Calculations on a Zn atom (bonded to 4 O; 3.23 Å from the defect) at an O vacancy holding one H (charge -1; as H on metal; the missing O was bonded to 1 Ga and 3 Zn; nearest metals Zn at 2.0 Å, Ga at 2.0 Å, In at 2.1 Å, Zn at 2.8 Å and Ga at 2.9 Å) in amorphous phase of InGaZnO4 (3 K/ps quench) with r²SCAN (remark: not checked against measurements; a learned potential made the glass; metals trap two of the electrons, and in HSE06 such forms are almost never as stable as charge +1; without the cell's charged background, about 0.2 eV higher per unit of positive charge; with the core hole its sign may differ) yield an initial-state zinc 1s core-electron binding energy minus its mean value in the film without defects of -0.29 eV and a Zn 1s binding energy shift without final-state effects, relative to the same atom in the absence of the defect of -0.06 eV.